{"compound": "ZrHf2S2Se4", "space_group": "P-3m1", "method": "r2SCAN+rVV10", "remark": "without LO-TO splitting", "highest Γ-point phonon frequency [cm⁻¹]": 310}
{"compound": "SnPtScLi", "space_group": "F-43m", "system": "+3% biaxial strain parallel to (001)", "method": "MVS", "calculated Eg^dir [eV]": 1.322}
{"compound": "SnHgBa", "space_group": "P-6m2", "method": "GGA-PBEsol", "theoretical density [g cm⁻³]": 7.615, "mean NN distance [Å]": 3.099, "a [Å]": 4.829, "c [Å]": 4.930, "average of the 3 shortest interatomic distances from the Hg site [Å]": 2.788}
{"compound": "RhY", "space_group": "P2_1/m", "method": "HSE12+SOC", "calculated band gap Eg [eV]": 0.00}
{"compound": "IrNaSe2", "space_group": "P-3m1", "method": "rSCAN", "volume [Å³ per atom]": 20.5}
{"compound": "NbSe2 (niobium(IV) selenide)", "space_group": "P6_3/mmc", "method": "optB88-vdW", "remark": "without LO-TO splitting", "highest Γ-point phonon frequency [cm⁻¹]": 294}
{"compound": "GaY2Sb4", "space_group": "P-4m2", "method": "PET-OMAD-S (machine-learned potential)", "elastic tensor component C44 [GPa]": 33.15, "ν (Hill average)": 0.283, "longitudinal sound velocity vl (polycrystalline) [km/s]": 3.793, "isotropic aggregate VS [km/s]": 2.087, "θD from the mean sound velocity [K]": 233.8}
{"compound": "Ga3BP4", "space_group": "P-4m2", "method": "GGA-PBEsol", "directionally averaged hole effective mass (harmonic mean) [m_e]": 0.231, "Voigt–Reuss–Hill shear modulus [GPa]": 63.45, "E_VRH [GPa]": 156.8, "elastic tensor component C11 [GPa]": 187.7, "elastic tensor component C12 [GPa]": 36.20}
{"compound": "NaO4Cl", "space_group": "I-42m", "method": "OFR2", "calculated Eg^dir [eV]": 6.362}
{"compound": "B2NP", "space_group": "P3m1", "system": "+3% biaxial strain parallel to (10-10)", "method": "GFN1-xTB (tight binding)", "strain energy [meV per atom]": 26.70, "mean in-plane stress σ∥ (positive = tensile) [GPa]": 15.05}
{"compound": "Be4Se3O", "space_group": "P-43m", "system": "+1% axial strain in the [110] direction", "method": "N12", "lowest zone-center optical phonon frequency (negative if imaginary) [cm⁻¹]": 151.6, "orientationally averaged electronic relative permittivity εr,∞": 5.876, "directionally averaged long-wavelength refractive index": 2.424}
{"compound": "TiCu2", "space_group": "Cmcm", "method": "SevenNet-l3i5 (machine-learned potential)", "ΔEf [eV/atom]": -0.13}
{"compound": "PbAg5", "space_group": "R32", "method": "HSE06 hybrid DFT", "volume [Å³ per atom]": 19.3}
{"compound": "PtCoY2B", "space_group": "P4/mmm", "method": "HSE06 hybrid DFT", "ΔEf [eV/atom]": -0.42}
{"compound": "Ir3Nb2", "space_group": "Immm", "method": "GGA-PBEsol", "DOS near EF (about ±0.2 eV) [states/eV per atom]": 0.880, "Voigt–Reuss–Hill shear modulus [GPa]": 123.0, "E_VRH [GPa]": 323.8, "ν (Hill average)": 0.316, "longitudinal sound velocity vl (polycrystalline) [km/s]": 5.262, "isotropic aggregate VS [km/s]": 2.729}
{"compound": "ordered Al2Se1.5S1.5", "space_group": "Cm", "system": "+1% axial strain in the [001] direction", "method": "r2SCAN+D4", "calculated band gap Eg [eV]": 1.90}